DFT results

| crystal | method | O₂ dissociation barrier height [eV] | dissociative chemisorption energy ΔE_diss of O₂ [eV] | work function prior to adsorption of O₂ [eV] |
|---|---|---|---|---|
| O₂ on bare (0001)-oriented titanium | the mean of r2SCAN and BEEF-vdW | 0.00 | -12.06 | 4.53 |